According to r2SCAN, Mo diffusion in bulk Ir (remark: this method missed its lab check) has an E_m(Mo_Ir–V_Ir) of 3.04 eV.